We ran PBEsol on TaMnPt₂ [I4/mmm] (remark: without LO-TO splitting) and found that its ω_max(Γ) is 225 1/cm.
We ran MEAM (force field) on CrCo₅ [Amm2] (remark: without LO-TO splitting) and found that its ω_max(Γ) is 260 1/cm.
We ran EAM (force field) on Mg₂PdAu₆ [C2/m] (remark: without LO-TO splitting) and found that its ω_max(Γ) is 349 1/cm.
We ran PBEsol on ordered Sc₂S₀.₅Te₂.₅ [C2/m] (remark: without LO-TO splitting) and found that its ω_max(Γ) is 270 1/cm.